DFT results

Ca3Co5O10 (Cm)
functional: r2SCAN+U
formation enthalpy: -1.8 eV atom⁻¹